Task: estimate the HSE06 result for tetragonal rutile SnO2 (-3.6% biaxial strain in the (100) plane, other dimensions held).
Answer: softest optical mode frequency at q = 0 (negative if unstable) 112.6 cm⁻¹